DFT results

Calculations on a random alloy of MnPt0.75Ir0.25 (P4/mmm) with DFT-r2SCAN yield a mixing energy of 17.4 meV/atom, an interaction parameter of 0.185 eV per shared site, a net spin moment of 0.00 μB/atom, a density of 14.33 g/cm³ and a volume above Vegard's law of 0.3 %.
Calculations on a random alloy of Ti0.25Ta0.75Fe2 (P63/mmc) with DFT-r2SCAN yield a mixing energy of 6.3 meV/atom, an interaction parameter of 0.101 eV per shared site, a net spin moment of 1.35 μB/atom, a density of 10.69 g/cm³ and a volume above Vegard's law of -0.2 %.